Calculated properties

GGA-PBEsol gives a two-dimensional crystal of Zr3Se4S2 (remark: doubtful: the cell and its end members may not have kept one structure) a ΔE_mix vs. isostructural 2D ZrSe2 and 2D ZrS2 of -0.293 meV atom⁻¹.
GFN1-xTB (tight binding) gives a two-dimensional crystal of Zr3SeS5 (remark: doubtful: the cell and its end members may not have kept one structure) a ΔE_mix vs. isostructural 2D ZrSe2 and 2D ZrS2 of -10.73 meV atom⁻¹.